Within PBEsol+D3(BJ), a neutral vacant Cs site (7-fold site) in Cs2LiPO4 [Cmc2_1] (32-atom cell) is found to have a net spin magnetic moment per cell of 1 μ_B and a largest atomic spin magnetic moment of 0.103 μ_B.
Within DFT-HSE06, the (10-10) surface of RhAl2 [P-62m] (18.4 Å film) is found to have a vacuum work function of 4.66 eV.
Within M06-SX, InGa5Sb6 [P-4m2] is found to have a calculated max. energy gap near EF of 0.703 eV and a calculated HOMO-LUMO gap of 0.703 eV.
Within r2SCAN+SOC, a neutral vacant Ag site in SrAg2BiF8 [P-1] (36-atom cell) (remark: doubtful: the average over energy may be far from the value at the Fermi level itself, and can even change the other way) is found to have a density of states within about 0.4 eV of the Fermi energy of 0.406 states/eV per atom.